Calculated properties

compound	symmetry	case	theory	remark	result
6-cation-layer rutile (P42/mnm) TiO2(100) slab in vacuum	-	2×2 cell, with 3 × (O replaced by 2 F) on each face per 54 Å² cell	r2SCAN+rVV10	not checked against measurements; the k-mesh can miss a band edge	ionisation energy (mean of both faces) 8.68 eV; electron affinity (mean of both faces) 6.11 eV; computed band gap (counting any surface states) 2.58 eV
the reaction AlCl* + H* → Al* + HCl* on Mo(321)	-	-	RPBE//rev-vdW-DF2	this method puts whole depositions too far uphill	reaction energy (each species adsorbed separately) 2.27 eV
4H-SiC	P63mc	C on Si's site next to F on C's site, 4H polytype, charge +3, Cs symmetry, atom: the defect's F, with 3 Si as neighbours	DFT (r2SCAN)	-	on-site force constant (stiffest axis, with all other atoms held) 6.60 eV/Å²; on-site force constant (middle axis, with all other atoms held) 4.12 eV/Å²; on-site force constant (softest axis, with all other atoms held) 3.73 eV/Å²
amorphous indium-zinc oxide (1:3 In:Zn)	-	O atom (bonded to 1 In and 4 Zn; 2.91 Å from the defect) at an O vacancy holding one H (charge -1; as H on metal; the missing O was bonded to 1 In and 3 Zn; nearest metals Zn at 2.0 Å, Zn at 2.1 Å, Zn at 2.4 Å, In at 2.5 Å and Zn at 3.1 Å)	DFT (r2SCAN)	such values missed their lab check; a learned potential made the glass; it may ionize in a larger cell; metals trap two of the electrons, and in HSE06 such forms are almost never as stable as charge +1; includes a lasting rearrangement of the glass	quadrupole coupling C_Q of ¹⁷O 1.82 MHz; field-gradient asymmetry η 0.86
Al	Fm-3m	(5 -1 1) surface, unreconstructed, vicinal to (100)	RPBE on rescaled PBEsol geometries	not checked against measurements	work function 4.14 eV
baddeleyite (zirconium(IV) oxide)	-	Sb atom occupying a Zr lattice site, charge 0, spin 1/2, about C1 symmetry, nucleus: O with 3 Zr at 2.16 to 2.28 Å and 1 Sb at 2.23 Å, 2.23 Å from the atom with the most spin	hybrid DFT (HSE06)	this charge is never the stable one	principal ¹⁷O hyperfine value (smallest in size) -34.4 MHz; principal ¹⁷O hyperfine value (middle in size) -34.6 MHz; principal ¹⁷O hyperfine value (largest in size) -77.5 MHz; core-polarization part of the isotropic ¹⁷O hyperfine coupling 11.5 MHz
non-crystalline Si3N4 with 4.3 surface NH2 and 4.3 surface NH per square nanometer	-	phenol adsorbed, supercell area of 1.16 nm²	r2SCAN+rVV10	one patch of a glass that a learned potential made; the slab has a lower form	change in the cell's dipole moment on adsorption (positive if its positive end points outward) -0.24 e Å; zero-point correction to the adsorption energy 0.06 eV; harmonic entropy of adsorption (250 °C, 1 bar) -184 J/(mol K)
bare Cu(111) slab	-	reaction HfCl4 → HfCl3* + Cl* at a full inhibitor layer of pivalic acid (bound by tBuCOOH → C5H9O2* + ½ H2; 3.4 per nm²), 1.48 nm² slab cell, gas phase at 10 Pa	transition-state theory on r2SCAN+rVV10	not checked against measurements; from a constrained structure, not a true saddle; the inhibitors move aside, over an unknown barrier; the top may be a constrained point on the way into the layer; with estimated vibrations	log10 of the net rate per site in s⁻¹, ignoring competing reactions (150 °C) -7.9; log10 of the net rate per site in s⁻¹, ignoring competing reactions (250 °C) -6.5; log10 of the net rate per site in s⁻¹, ignoring competing reactions (350 °C) -5.5
clean In2O3(111) slab with the bixbyite structure	-	reaction InCl3(PMe3)* + 3 H* (on O) → In vacancy holding 3 H + InCl3(PMe3)(g) at a top In atom (originally bonded to 5 O), cell area 1.78 nm²	ωB97M-V//r2SCAN+rVV10	not checked against measurements; a state may be metastable; the last uptake includes an O atom's return to its site	desorption energy of the etch product 2.68 eV
H atom elimination from ZnH(NH2) upon gas-phase electron capture to leave the Zn(NH2)⁻ anion	-	-	PBE0-D3(BJ)//ωB97X-D3(BJ)	not checked against measurements	thermochemical threshold energy at 0 K 2.20 eV
two-Si-backed N dangling-bond trap near Si3N4 on polar-face Al0.25Ga0.75N	-	5.2 Å into the amorphous Si3N4 from interface 1, the metal face, (0001), of Al0.25Ga0.75N against Si3N4, total charge +1, reaction: N-H + H on an anion → bare N + H2	DFT (r2SCAN)	one path at one site in one model; the bonds that change differ from those named; a lower spin state wasn't relaxed; not checked against measurements	energy of the transition state relative to the neutral dangling bond alone, H2 in the gas and a hole at the valence edge of Al0.25Ga0.75N 0.44 eV
(0001) facet of wurtzite-type ZnO bearing 5.6 bridging hydroxyl (OH) groups per square nanometer	-	reaction O-H* + HfCl4 → O-HfCl3* + HCl, supercell area of 1.08 nm²	ωB97M-V//r2SCAN+rVV10	r2SCAN+rVV10 missed its lab check on barriers; includes a rearrangement of the surface; other bonds change too; the polar slab has an unscreened field	activation barrier (from the adsorbed state) 0.93 eV